Task: estimate the r2SCAN+rVV10 result for Si(111), with one H on each top Si atom, after adsorbing 0.9 HCl per nm² (1.15 nm² cell) (remark: a rebuilt layer, which a real surface needn't reach; from a provisional projection).
Answer: mean ICOHP of the intact back bonds to Si before the modification (surface Si bonded to 1 Cl of the added atoms) -5.55 eV and mean ICOHP of the intact back bonds to Si after the modification (surface Si bonded to 1 Cl of the added atoms) -5.58 eV